formula & symmetry & case & functional & remark & specific surface energy [J m⁻²] \\
\hline
Mg$_{7}$InSn$_{2}$(100) surface & I4/mmm, tetragonal & 9.6 Å film & DFT (PBEsol) & - & 0.63 \\
IrCoGe$_{2}$(110) surface & Fm$\bar{3}$m, cubic & 6.3 Å film & PET-OMat-S (machine-learned potential) & - & 0.57 \\
trirutile zinc tantalate(001) surface & - & 9.2 Å film & OFR2 & doubtful: it includes the strain energy of another functional's geometry & 1.95 \\
Rh$_{4}$NiZn(010) surface & C2/m, monoclinic & 7.9 Å film & DFT (PBEsol) & - & 2.81 \\
marcasite-type ruthenium dinitride(001) surface & - & 4.0 Å film & WC & - & 2.03 \\
SrRuIrGa2 & I-4m2 & (100) surface, 6.4 Å film & HSE03 & doubtful: it includes the strain energy of another functional's geometry & 1.53 \\
YZrAs(100) surface & P4/nmm, tetragonal & 4.1 Å film & hybrid DFT (HSE06) & doubtful: it includes the strain energy of another functional's geometry & 1.43 \\
Ni$_{7}$In$_{3}$(100) surface & C2/m, monoclinic & 19.5 Å film & BLYP & doubtful: it includes the strain energy of another functional's geometry & 0.71 \\
RbLiRhF$_{6}$(11$\bar{2}$0) surface & P312, trigonal & 7.9 Å film & DFT (r2SCAN) & - & 0.80 \\
YGe$_{2}$NbO$_{6}$(010) surface & Amm2, orthorhombic & 6.2 Å film & SOGGA & doubtful: it includes the strain energy of another functional's geometry & 0.61 \\
Mg$_{4}$Ir$_{2}$GeSi(11$\bar{2}$0) surface & P$\bar{6}$m2, hexagonal & 10.5 Å film & DFT (r2SCAN) & - & 1.39 \\
Ti$_{2}$WGe$_{2}$(100) surface & P4/mbm, tetragonal & 13.2 Å film & PET-OMat-S (machine-learned potential) & - & 2.13 \\
Sr$_{2}$FeO$_{3}$(010) surface & Immm, orthorhombic & 7.6 Å film & hybrid DFT (HSE06) & doubtful: it includes the strain energy of another functional's geometry & 1.25 \\
MoSi$_{3}$C$_{4}$(010) surface & Cm, monoclinic & 4.6 Å film & DFT (r2SCAN) & - & 2.17 \\
Mg$_{5}$VO$_{6}$(010) surface & C2/m, monoclinic & 13.4 Å film & DFT (r2SCAN) & doubtful: the run may have ended in a false, metastable or unconverged electronic or spin state & 2.35 \\
CaPtAl(010) surface & Pbcm, orthorhombic & 3.8 Å film & r²SCAN+SOC & doubtful: it includes the strain energy of another functional's geometry & 1.39 \\